{"formula": "orthorhombic CdZn3O4", "sg": "Amm2", "xc": "MACE-MPA-0+D3(BJ) (machine-learned potential)", "Hill-averaged shear modulus GH [GPa]": 23.81, "aggregate Young's modulus Y (VRH) [GPa]": 66.55, "Voigt-Reuss-Hill Poisson ratio ν_VRH": 0.397, "longitudinal sound velocity vl (polycrystalline) [km s⁻¹]": 5.000, "polycrystalline shear wave velocity [km s⁻¹]": 2.063, "Debye temperature from elastic constants [K]": 289.6}
{"formula": "Au3Ag3Sn2", "sg": "Amm2", "xc": "GGA-PBE", "N(E) within ~0.4 eV of EF [states/eV per atom]": 0.310}
{"formula": "orthorhombic FeSb2", "sg": "Pnnm", "case": "(001) face, 8.3 Å film", "xc": "GGA-PBEsol", "N(E) within ~0.2 eV of EF [states/eV per atom]": 0.991, "spin polarisation in the vicinity of the Fermi level [%]": -38.48, "maximum spin magnetic moment on a single atom [μ_B]": 2.302}
{"formula": "CSi3", "sg": "R3m", "xc": "GGA-PBEsol", "ΔEf [eV per atom]": 0.27}
{"formula": "Mg2Ge", "case": "slab model of the (111) surface, about 11 Å thick, with Sn for the outermost Mg", "xc": "GGA-PBE", "work function Φ [eV]": 3.90}
{"formula": "tetragonal Pb2SSe", "sg": "P4/mmm", "case": "(110) face, 6.0 Å film", "xc": "GGA-PBE", "valence band maximum below the vacuum level [eV]": 4.32}
{"formula": "trigonal InGaN2", "sg": "P3m1", "case": "substitutional phosphorus on the nitrogen site (site 2 of 6), 1 in 18", "xc": "AM05", "calculated energy gap between occupied and unoccupied states [eV]": 0.000}
{"formula": "1T-SnSe2", "sg": "P-3m1", "xc": "r2SCAN+D3(BJ)", "calculated lowest direct band-gap energy E_dir [eV]": 1.504, "experiment": "smallest direct gap = 1.97 eV (CdI2 type, single crystal, 77 K, allowed direct transitions, optical absorption edge)"}